Calculated properties

r2SCAN+rVV10 with HSE06 band edges run on bilayer with hafnium nitride chloride on top of bismuth oxybromide finished: conduction band step from the bottom layer to the top layer = 0.761 eV
r2SCAN+rVV10 with HSE06 band edges run on bilayer with zirconium disulfide on top of tungsten disulfide finished: conduction band step from the bottom layer to the top layer = -1.21 eV
r2SCAN+rVV10 with HSE06 band edges run on bilayer with ZrSSe on top of MoxW1−xTe2 (x = 0.5) (remark: unreliable, as it has next to no gap) finished: conduction band step from the bottom layer to the top layer = -1.15 eV
r2SCAN+rVV10 with HSE06 band edges run on bilayer with HfSeS on top of tungsten disulfide finished: conduction band step from the bottom layer to the top layer = -0.915 eV
r2SCAN+rVV10 with HSE06 band edges run on bilayer with platinum dioxide on top of platinum diselenide finished: conduction band step from the bottom layer to the top layer = -0.441 eV
r2SCAN+rVV10 with HSE06 band edges run on bilayer with ZrSSe on top of MoSSe finished: conduction band step from the bottom layer to the top layer = -1.25 eV
r2SCAN+rVV10 with HSE06 band edges run on bilayer with tellurium dioxide on top of hafnium nitride chloride finished: conduction band step from the bottom layer to the top layer = 1.16 eV
r2SCAN+rVV10 with HSE06 band edges run on Mo0.25W0.75S2 on PtSSe finished: conduction band step from the bottom layer to the top layer = 0.0166 eV
r2SCAN+rVV10 with HSE06 band edges run on CdI2 on Bi2Te2S finished: conduction band step from the bottom layer to the top layer = 1.35 eV
r2SCAN+rVV10 with HSE06 band edges run on bilayer with WSSe on top of molybdenum disulfide finished: conduction band step from the bottom layer to the top layer = 0.810 eV
r2SCAN+rVV10 with HSE06 band edges run on bilayer with zirconium disulfide on top of PtTeSe finished: conduction band step from the bottom layer to the top layer = -0.417 eV
r2SCAN+rVV10 with HSE06 band edges run on bilayer with molybdenum trioxide on top of hafnium nitride chloride (remark: unreliable, as it has next to no gap) finished: conduction band step from the bottom layer to the top layer = -2.48 eV
r2SCAN+rVV10 with HSE06 band edges run on bilayer with PtSTe on top of WSSe finished: conduction band step from the bottom layer to the top layer = -0.430 eV
r2SCAN+rVV10 with HSE06 band edges run on bilayer with MoTeS on top of molybdenum diselenide finished: conduction band step from the bottom layer to the top layer = -0.873 eV
r2SCAN+rVV10 with HSE06 band edges run on bilayer with zirconium disulfide on top of MoSSe finished: conduction band step from the bottom layer to the top layer = -1.31 eV
r2SCAN+rVV10 with HSE06 band edges run on bilayer with zirconium disulfide on top of palladium diselenide finished: conduction band step from the bottom layer to the top layer = -1.19 eV